{"compound": "FeCo4Al", "space_group": "C2/m", "system": "(20-1)-oriented surface, slab: large", "method": "RPBE", "O adsorption energy (RPBE) [eV]": -0.43}